SevenNet-l3i5 (machine-learned potential) gives TiCu5 (Cmmm, no. 65) a compression modulus of 135 GPa.